[HSEsol+SOC] BaCaN12 (space group Pm) (remark: doubtful: the cell and its end members may not have kept one structure): energy of mixing from BaN6 and CaN6 in the P21/m structure = 19.69 meV/atom